hexagonal ordered Mg₀.₅Cd₀.₅Cl (P6₃/mmc); optB86b-vdW; volume 27.5 Å³ per atom
Be3Zn3S4Te2 (P3m1), -0.75% biaxial strain in the (0001) plane; r2SCANh; theoretical smallest direct gap 2.418 eV
triclinic C₁₀H₁₂N₂Se₄ (P1̄); rVV10; density 2.366 g/cm³; mean distance to the nearest neighbour 1.233 Å; lattice constant a 5.796 Å; lattice constant b 7.614 Å; lattice constant c 8.281 Å; mean distance from the Se site to its first shell of neighbours 1.931 Å
NbW4CrN6 (P-6m2), spins ferromagnetic; DFT-HSE06 (remark: doubtful); volume 10.3 Å³ per atom
tetragonal lead iron tantalate (P4/mmm); MACE-MPA-0 (machine-learned potential) (remark: not the ground state; without LO-TO splitting); top optical phonon 671 cm⁻¹
Fe7Co5PtNi (P4mm); DFT-r2SCAN; lattice constant a 2.827 Å; lattice constant c 20.61 Å; density 9.467 g/cm³; mean distance to the nearest neighbour 2.465 Å; shortest distance from Co to its first shell of neighbours 2.436 Å; longest distance from Co to its first shell of neighbours 2.862 Å
TiSn2PtS8 (Cm); PET-OMAD-S (machine-learned potential) (remark: doubtful: it includes the strain energy of another functional's geometry); energy of formation -0.64 eV per atom
rhombohedral B₇As₃Sb₄ (R3); mTASK; mean electron mass 0.27 electron masses